First-principles data

MgSnO2 [P4/nmm] by PBE+D3(BJ) -> calculated smallest direct gap 1.760 eV